Simulation summary

According to HSE06 on r2SCAN geometries, an O atom (neighbours Ga at 1.87 Å (which has 4 O), Ga at 1.87 Å (4 O), Ga at 1.92 Å (3 O); 3.24 Å from the defect) at an O vacancy (charge +1; the missing O was bonded to 3 Ga; nearest metals Ga at 1.7 Å, Ga at 2.7 Å, Ga at 2.7 Å, Ga at 3.2 Å and Ga at 3.3 Å) in amorphous In-Ga oxide (In:Ga = 1:5) (remark: a learned potential made the glass; this form is never the stable one in HSE06) has an integrated s spin density within the atom's PAW sphere of 0.008 electrons and a spin-up minus spin-down p occupancy of the atom's PAW sphere of 0.039 electrons.
According to r2SCAN, a Ga atom (neighbours O at 1.79, 1.86 and 1.93 Å; H at 1.63 Å; nearest metal Ga at 3.28 Å; 1.63 Å from the defect) at an O vacancy holding one H (charge 0; as H on metal; the missing O was bonded to 2 Ga and 1 Zn; nearest metals Zn at 1.8 Å, Ga at 1.9 Å, Ga at 1.9 Å, Zn at 3.2 Å and In at 3.3 Å) in am-InGaZnO<sub>4</sub> (remark: a learned potential made the glass; it may ionize in a larger cell; this form is never the stable one in HSE06) has an integrated s spin density within the atom's PAW sphere of 0.004 electrons, a spin-up minus spin-down p occupancy of the atom's PAW sphere of 0.009 electrons and a d component of the site-projected spin magnetisation (PAW sphere) of 0.004 electrons.
According to HSE06 on r2SCAN geometries, a Ga atom (neighbours O at 1.82, 1.84 and 1.94 Å; nearest metal In at 3.14 Å; 1.57 Å from the defect) with the most spin in its sphere at an O vacancy (charge +1; the missing O was bonded to 2 In and 1 Ga; nearest metals Ga at 1.6 Å, In at 2.5 Å, In at 2.6 Å, Zn at 2.9 Å and Ga at 2.9 Å) in amorphous In-Ga-Zn oxide (In:Ga:Zn = 2:3:1) (remark: a learned potential made the glass; this form is never the stable one in HSE06) has an integrated s spin density within the atom's PAW sphere of 0.105 electrons, a spin-up minus spin-down p occupancy of the atom's PAW sphere of 0.099 electrons and a d component of the site-projected spin magnetisation (PAW sphere) of 0.013 electrons.
According to LAK on r2SCAN geometries, a Ga atom (neighbours O at 1.83, 1.90, 1.95 and 2.32 Å; nearest metal Zn at 2.48 Å; 1.93 Å from the defect) with the most spin in its sphere at an O vacancy (charge +1; the missing O was bonded to 1 In, 1 Ga and 2 Zn; nearest metals Ga at 1.9 Å, Zn at 2.2 Å, Zn at 2.2 Å, In at 2.4 Å and In at 3.5 Å) in amorphous In-Ga-Zn oxide (In:Ga:Zn = 3:2:1) (remark: a learned potential made the glass; it may ionize in a larger cell; this form is never the stable one in HSE06) has an integrated s spin density within the atom's PAW sphere of 0.067 electrons, a spin-up minus spin-down p occupancy of the atom's PAW sphere of 0.084 electrons and a d component of the site-projected spin magnetisation (PAW sphere) of 0.015 electrons.
At the LAK on r2SCAN geometries level, an In atom (neighbours O at 2.01, 2.11, 2.20, 2.25 and 2.26 Å; nearest metal Zn at 2.96 Å; 2.32 Å from the defect) at an O vacancy (charge +1; the missing O was bonded to 1 In, 1 Ga and 2 Zn; nearest metals Zn at 1.7 Å, Zn at 2.0 Å, In at 2.3 Å, Ga at 2.9 Å and Ga at 3.7 Å) in non-crystalline In–Ga–Zn oxide with [In]:[Ga]:[Zn] = 1:1:2 (remark: a learned potential made the glass; this form is never the stable one in HSE06) shows an integrated s spin density within the atom's PAW sphere of 0.001 electrons, a spin-up minus spin-down p occupancy of the atom's PAW sphere of 0.007 electrons and a d component of the site-projected spin magnetisation (PAW sphere) of 0.008 electrons.
At the LAK on r2SCAN geometries level, an In atom (neighbours O at 2.09, 2.13, 2.14, 2.16 and 2.17 Å; nearest metal Zn at 3.05 Å; 5.27 Å from the defect) at an O vacancy (charge +1; the missing O was bonded to 2 In and 2 Zn; nearest metals In at 1.8 Å, Zn at 2.3 Å, In at 2.6 Å, Zn at 3.2 Å and Zn at 3.3 Å) in amorphous oxide of In and Zn in the atomic ratio 1:3 (remark: a learned potential made the glass; it may ionize in a larger cell; this form is never the stable one in HSE06) shows an integrated s spin density within the atom's PAW sphere of 0.002 electrons, a spin-up minus spin-down p occupancy of the atom's PAW sphere of 0.002 electrons and a d component of the site-projected spin magnetisation (PAW sphere) of 0.000 electrons.
According to r2SCAN, an In atom (neighbours O at 2.08, 2.12, 2.16, 2.16 and 2.22 Å; nearest metal Zn at 3.03 Å; 3.17 Å from the defect) at interstitial H (charge 0; as H on metal; nearest metals Zn at 1.7 Å, In at 2.0 Å, Zn at 3.1 Å, In at 3.2 Å and Ga at 3.3 Å) in non-crystalline In–Ga–Zn oxide with [In]:[Ga]:[Zn] = 2:1:2 (remark: a learned potential made the glass; the structure isn't a minimum in HSE06; this form is never the stable one in HSE06) has an integrated s spin density within the atom's PAW sphere of -0.002 electrons, a spin-up minus spin-down p occupancy of the atom's PAW sphere of -0.002 electrons and a d component of the site-projected spin magnetisation (PAW sphere) of 0.000 electrons.
According to r2SCAN, a Ga atom (neighbours O at 1.85, 1.88, 1.92, 1.98 and 2.04 Å; nearest metal Zn at 2.78 Å; 4.06 Å from the defect) at an O vacancy (charge +1; the missing O was bonded to 2 Ga and 1 Zn; nearest metals Ga at 1.7 Å, Ga at 1.8 Å, Zn at 2.6 Å, Zn at 3.2 Å and Ga at 3.3 Å) in non-crystalline In–Ga–Zn oxide with [In]:[Ga]:[Zn] = 1:3:6 (remark: a learned potential made the glass; this form is never the stable one in HSE06) has an integrated s spin density within the atom's PAW sphere of -0.001 electrons, a spin-up minus spin-down p occupancy of the atom's PAW sphere of -0.001 electrons and a d component of the site-projected spin magnetisation (PAW sphere) of 0.000 electrons.
According to HSE06 on r2SCAN geometries, a Ga atom (neighbours O at 1.86, 1.89, 1.93, 1.98 and 2.14 Å; nearest metal Ga at 2.73 Å; 2.39 Å from the defect) at an O vacancy holding two H (charge +1; as two H on metals; the missing O was bonded to 2 Ga and 2 Zn; nearest metals Ga at 2.0 Å, Zn at 2.0 Å, Zn at 2.3 Å, Ga at 2.4 Å and Ga at 3.3 Å) in amorphous oxide of Ga and Zn in the atomic ratio 5:1 (remark: a learned potential made the glass; this form is never the stable one in HSE06) has an integrated s spin density within the atom's PAW sphere of -0.004 electrons, a spin-up minus spin-down p occupancy of the atom's PAW sphere of -0.005 electrons and a d component of the site-projected spin magnetisation (PAW sphere) of 0.000 electrons.
According to HSE06 on r2SCAN geometries, a Ga atom (neighbours O at 1.87, 1.91, 1.92, 2.01 and 2.06 Å; nearest metal Ga at 3.11 Å; 3.82 Å from the defect) at interstitial H (charge 0; as H on metal; nearest metals Zn at 1.8 Å, Ga at 2.6 Å, Ga at 2.7 Å, Ga at 2.8 Å and Ga at 2.9 Å) in amorphous Ga-Zn oxide (Ga:Zn = 1:1) (remark: a learned potential made the glass; this form is never the stable one in HSE06) has an integrated s spin density within the atom's PAW sphere of -0.001 electrons, a spin-up minus spin-down p occupancy of the atom's PAW sphere of 0.000 electrons and a d component of the site-projected spin magnetisation (PAW sphere) of 0.001 electrons.
According to HSE06 on r2SCAN geometries, a Zn atom (neighbours O at 1.91, 1.99, 2.04 and 2.18 Å; H at 1.73 Å; nearest metal Zn at 2.84 Å; 1.73 Å from the defect) at interstitial H (charge 0; as H on metal; nearest metals Zn at 1.7 Å, Zn at 1.8 Å, Zn at 2.9 Å, Zn at 3.2 Å and Zn at 3.2 Å) in amorphous oxide of In and Zn in the atomic ratio 1:5 (remark: a learned potential made the glass; this form is never the stable one in HSE06) has an integrated s spin density within the atom's PAW sphere of -0.007 electrons, a spin-up minus spin-down p occupancy of the atom's PAW sphere of -0.006 electrons and a d component of the site-projected spin magnetisation (PAW sphere) of 0.070 electrons.
At the LAK on r2SCAN geometries level, a Zn atom (neighbours O at 1.87, 1.91, 2.07 and 2.23 Å; H at 1.96 Å; nearest metal Zn at 2.88 Å; 1.96 Å from the defect) at an O vacancy holding two H (charge +1; as two H on metals; the missing O was bonded to 2 In, 1 Ga and 1 Zn; nearest metals In at 2.1 Å, In at 2.1 Å, Ga at 2.3 Å, Zn at 2.8 Å and Ga at 3.3 Å) in non-crystalline In–Ga–Zn oxide with [In]:[Ga]:[Zn] = 3:1:2 (remark: a learned potential made the glass; this form is never the stable one in HSE06) shows an integrated s spin density within the atom's PAW sphere of -0.010 electrons, a spin-up minus spin-down p occupancy of the atom's PAW sphere of -0.005 electrons and a d component of the site-projected spin magnetisation (PAW sphere) of 0.057 electrons.
At the r2SCAN level, a Ga atom (neighbours O at 1.87, 1.89, 1.92, 1.97 and 1.99 Å; nearest metal Ga at 2.90 Å; 4.7 Å from the defect) at an O vacancy (charge +1; the missing O was bonded to 3 Ga; nearest metals Ga at 1.7 Å, Ga at 2.1 Å, Ga at 2.4 Å, Ga at 3.2 Å and Ga at 3.4 Å) in amorphous Ga2O3 (remark: a learned potential made the glass; this form is never the stable one in HSE06) shows an integrated s spin density within the atom's PAW sphere of 0.008 electrons, a spin-up minus spin-down p occupancy of the atom's PAW sphere of 0.006 electrons and a d component of the site-projected spin magnetisation (PAW sphere) of 0.001 electrons.
According to HSE06 on r2SCAN geometries, a Ga atom (neighbours O at 1.87, 1.89, 1.91 and 1.94 Å; nearest metal Zn at 3.16 Å; 1.93 Å from the defect) at an O vacancy (charge +1; the missing O was bonded to 2 Ga and 2 Zn; nearest metals Ga at 1.8 Å, Ga at 1.9 Å, Zn at 2.5 Å, Zn at 2.7 Å and Zn at 3.3 Å) in non-crystalline In–Ga–Zn oxide with [In]:[Ga]:[Zn] = 1:1:4 (remark: a learned potential made the glass; it may ionize in a larger cell; this form is never the stable one in HSE06) has an integrated s spin density within the atom's PAW sphere of 0.009 electrons, a spin-up minus spin-down p occupancy of the atom's PAW sphere of 0.008 electrons and a d component of the site-projected spin magnetisation (PAW sphere) of 0.004 electrons.
At the LAK on r2SCAN geometries level, an H atom (neighbours Zn at 1.78 Å (which has 4 O), Ga at 2.19 Å (5 O); nearest O at 2.11 and 2.59 Å) with the most spin in its sphere at interstitial H (charge 0; as H on metal; nearest metals Zn at 1.8 Å, Ga at 2.2 Å, In at 3.2 Å, In at 3.3 Å and Ga at 3.3 Å) in amorphous In-Ga-Zn oxide (In:Ga:Zn = 1:2:1) (remark: a learned potential made the glass; the structure isn't a minimum in HSE06; this form is never the stable one in HSE06) shows an integrated s spin density within the atom's PAW sphere of 0.255 electrons.
According to LAK on r2SCAN geometries, a Ga atom (neighbours O at 1.81, 1.82, 1.85 and 1.91 Å; nearest metal Zn at 3.08 Å; 3.66 Å from the defect) at an O vacancy (charge +1; the missing O was bonded to 1 Ga and 2 Zn; nearest metals Zn at 1.5 Å, Ga at 2.0 Å, Zn at 2.8 Å, Ga at 3.0 Å and Zn at 3.1 Å) in amorphous oxide of Ga and Zn in the atomic ratio 2:1 (remark: a learned potential made the glass; this form is never the stable one in HSE06) has an integrated s spin density within the atom's PAW sphere of 0.002 electrons, a spin-up minus spin-down p occupancy of the atom's PAW sphere of 0.002 electrons and a d component of the site-projected spin magnetisation (PAW sphere) of 0.001 electrons.
According to LAK on r2SCAN geometries, an In atom (neighbours O at 2.11, 2.15, 2.18 and 2.19 Å; nearest metal Zn at 2.96 Å; 2.11 Å from the defect) at an O vacancy holding one H (charge 0; as H on metal; the missing O was bonded to 3 In; nearest metals In at 1.9 Å, In at 2.1 Å, In at 2.5 Å, Zn at 2.6 Å and In at 3.6 Å) in amorphous In-Ga-Zn oxide (In:Ga:Zn = 3:1:1) (remark: a learned potential made the glass; this form is never the stable one in HSE06) has an integrated s spin density within the atom's PAW sphere of 0.059 electrons, a spin-up minus spin-down p occupancy of the atom's PAW sphere of 0.071 electrons and a d component of the site-projected spin magnetisation (PAW sphere) of 0.006 electrons.
According to LAK on r2SCAN geometries, an In atom (neighbours O at 2.08, 2.10, 2.13 and 2.33 Å; nearest metal Ga at 3.05 Å; 1.89 Å from the defect) with the most spin in its sphere at an O vacancy (charge +1; the missing O was bonded to 1 In and 2 Ga; nearest metals Ga at 1.7 Å, In at 1.9 Å, Ga at 2.6 Å, Ga at 3.3 Å and In at 3.4 Å) in amorphous oxide of In and Ga in the atomic ratio 1:1 (remark: a learned potential made the glass; this form is never the stable one in HSE06) has an integrated s spin density within the atom's PAW sphere of 0.071 electrons, a spin-up minus spin-down p occupancy of the atom's PAW sphere of 0.090 electrons and a d component of the site-projected spin magnetisation (PAW sphere) of 0.007 electrons.
At the r2SCAN level, an O atom (neighbours Ga at 1.83 Å (which has 4 O), Ga at 1.87 Å (4 O), Zn at 2.02 Å (4 O); 1.45 Å from the defect) at an O vacancy (charge +1; the missing O was bonded to 2 Ga and 1 Zn; nearest metals Ga at 1.6 Å, Zn at 1.9 Å, Ga at 2.5 Å, Ga at 3.0 Å and In at 3.5 Å) in non-crystalline In–Ga–Zn oxide with [In]:[Ga]:[Zn] = 1:3:2 (remark: a learned potential made the glass; it may ionize in a larger cell; this form is never the stable one in HSE06) shows an integrated s spin density within the atom's PAW sphere of 0.012 electrons and a spin-up minus spin-down p occupancy of the atom's PAW sphere of 0.039 electrons.
According to r2SCAN, an H atom (neighbours Zn at 1.73 Å (which has 4 O); nearest O at 2.21 and 2.54 Å) at interstitial H (charge 0; as H on metal; nearest metals Zn at 1.7 Å, In at 2.7 Å, In at 2.7 Å, In at 2.8 Å and In at 3.0 Å) in non-crystalline In–Ga–Zn oxide with [In]:[Ga]:[Zn] = 4:1:1 (remark: a learned potential made the glass; this form is never the stable one in HSE06) has an integrated s spin density within the atom's PAW sphere of 0.219 electrons.
At the LAK on r2SCAN geometries level, a Zn atom (neighbours O at 1.93, 1.98, 2.01, 2.22 and 2.37 Å; nearest metal Zn at 3.03 Å; 3.54 Å from the defect) at interstitial H (charge 0; as H on metal; nearest metals Zn at 1.6 Å, Zn at 1.8 Å, Zn at 2.4 Å, Zn at 3.2 Å and Zn at 3.3 Å) in non-crystalline In–Ga–Zn oxide with [In]:[Ga]:[Zn] = 5:1:6 (remark: a learned potential made the glass; the structure isn't a minimum in HSE06; this form is never the stable one in HSE06) shows an integrated s spin density within the atom's PAW sphere of -0.003 electrons, a spin-up minus spin-down p occupancy of the atom's PAW sphere of -0.001 electrons and a d component of the site-projected spin magnetisation (PAW sphere) of 0.010 electrons.
According to r2SCAN, an In atom (neighbours O at 2.08, 2.21, 2.25, 2.27 and 2.30 Å; nearest metal Ga at 2.76 Å; 2.13 Å from the defect) with the most spin in its sphere at an O vacancy (charge +1; the missing O was bonded to 1 In, 2 Ga and 1 Zn; nearest metals In at 2.1 Å, Ga at 2.4 Å, Zn at 2.6 Å, Ga at 2.8 Å and Zn at 3.2 Å) in non-crystalline In–Ga–Zn oxide with [In]:[Ga]:[Zn] = 1:4:1 (remark: a learned potential made the glass; this form is never the stable one in HSE06) has an integrated s spin density within the atom's PAW sphere of 0.116 electrons, a spin-up minus spin-down p occupancy of the atom's PAW sphere of 0.079 electrons and a d component of the site-projected spin magnetisation (PAW sphere) of 0.009 electrons.
According to LAK on r2SCAN geometries, an O atom (neighbours In at 2.09 Å (which has 5 O), Ga at 2.11 Å (5 O), In at 2.28 Å (5 O), In at 2.31 Å (6 O); 2.58 Å from the defect) at an O vacancy (charge +1; the missing O was bonded to 3 In and 1 Ga; nearest metals In at 1.9 Å, In at 2.0 Å, Ga at 2.4 Å, In at 2.8 Å and Zn at 3.3 Å) in amorphous In-Ga-Zn oxide (In:Ga:Zn = 2:1:1) (remark: a learned potential made the glass; it may ionize in a larger cell; this form is never the stable one in HSE06) has an integrated s spin density within the atom's PAW sphere of 0.008 electrons and a spin-up minus spin-down p occupancy of the atom's PAW sphere of 0.049 electrons.
According to r2SCAN, an O atom (neighbours Zn at 1.99 Å (which has 4 O), Zn at 2.00 Å (4 O), In at 2.06 Å (5 O), In at 2.12 Å (5 O); 2.47 Å from the defect) at an O vacancy holding two H (charge +1; as two H on metals; the missing O was bonded to 3 In and 1 Zn; nearest metals In at 2.2 Å, In at 2.2 Å, In at 2.5 Å, Zn at 2.6 Å and In at 3.3 Å) in amorphous oxide of In and Zn in the atomic ratio 2:1 (remark: a learned potential made the glass; the structure isn't a minimum in HSE06; this form is never the stable one in HSE06) has an integrated s spin density within the atom's PAW sphere of 0.003 electrons and a spin-up minus spin-down p occupancy of the atom's PAW sphere of 0.098 electrons.
At the r2SCAN level, an In atom (neighbours O at 2.14, 2.17, 2.25, 2.27 and 2.64 Å; nearest metal Zn at 2.84 Å; 1.81 Å from the defect) with the most spin in its sphere at an O vacancy (charge +1; the missing O was bonded to 2 In and 1 Zn; nearest metals Zn at 1.7 Å, In at 1.8 Å, In at 2.3 Å, In at 3.3 Å and Zn at 3.6 Å) in amorphous In-Zn oxide (In:Zn = 1:2) (remark: a learned potential made the glass; this form is never the stable one in HSE06) shows an integrated s spin density within the atom's PAW sphere of 0.068 electrons, a spin-up minus spin-down p occupancy of the atom's PAW sphere of 0.063 electrons and a d component of the site-projected spin magnetisation (PAW sphere) of 0.009 electrons.